(2×2)-O/Ru(0001) (0.25 ML, hcp hollow), surface Ru atom (bonded to O and 9 Ru, and to N of the adsorbate; 0.9 Å below the adsorbate-free surface's top heavy atom) beside intact adsorbed ZrCp(NMe2)3, at a coverage of 0.99/nm²
functional: r2SCAN on r2SCAN+rVV10 geometries
atoms-in-molecules (AIM) charge on Ru in the ground state: 0.32 e
Bader charge of Ru with the core hole (hole charge included): 0.01 e